Computed values

- La2TeI2, sheet: revPBE calculated band gap 0.00 eV
- Hg2Sb2Te5 in P-3m1: PBE+D3(BJ) calculated band gap 0.00 eV
- CuAlCr₂Te₆ in R3: DFT-LDA calculated band gap 0.00 eV
- ZnSnO2 in P4mm: DFT-LDA calculated band gap 1.42 eV
- C₇Si in P3m1: r2SCAN+D3(BJ) calculated band gap 1.52 eV
- Pb₂SnTiO₆ in P4/mmm, at 3 gigapascals: GLLB-SC calculated band gap 3.38 eV
- purple plague (AuAl₂) in Fm3̄m, at 16 gigapascals: GGA-PBE calculated band gap 0.00 eV; vs observed: AuAl2 (Fm-3m) at ambient pressure: band gap = 0 eV (a metal, no gap)
- GaAl₂P₂As in Imm2: HSE06@PBE calculated band gap 2.15 eV